DFT results

CoSc₅ (041) surface (Cmcm, orthorhombic) / DFT (r2SCAN) / work function: 3.46 eV
Hf6Fe5Cu (Immm), (101) surface / DFT (r2SCAN) / work function: 3.85 eV
MnCo (Pm-3m), (310) surface / DFT (r2SCAN) / work function: 3.97 eV
C15 Pt₂Na (111) surface / DFT (r2SCAN) / work function: 3.39 eV
Al₈Cr₄Tb (001) surface (I4/mmm, tetragonal) / DFT (r2SCAN) / work function: 3.75 eV
BiRh₃Mg₂ (112̄0) surface (P3̄m1, trigonal) / DFT (r2SCAN) / work function: 4.35 eV
Dy4HgS2 (Cmcm), (012) surface / DFT (r2SCAN) / work function: 3.66 eV
Fe5Ni2 (R-3m), (01-18) surface / DFT (r2SCAN) / work function: 4.06 eV
Ti4Ta2C5 (C2/m), (131) surface / DFT (r2SCAN) / work function: 3.86 eV
Cu₆CaAs₄ (103) surface (I4/mmm, tetragonal) / DFT (r2SCAN) / work function: 3.72 eV
Fe₄Mn (100) surface (Fmmm, orthorhombic) / DFT (r2SCAN) / work function: 3.74 eV
D019 InSc₃ (0001) surface / DFT (r2SCAN) / work function: 3.80 eV
Pt₃Si (101) surface (Pnma, orthorhombic) / DFT (r2SCAN) / work function: 5.40 eV
NiTi₂ (100) surface (Fd3̄m, cubic) / DFT (r2SCAN) / work function: 3.66 eV
CoVB₃ (010) surface (Cmcm, orthorhombic), treated as non-magnetic / DFT (r2SCAN) / work function: 5.08 eV
Al₃NiZr₂ (022̄1) surface (R3̄m, rhombohedral) / DFT (r2SCAN) / work function: 3.94 eV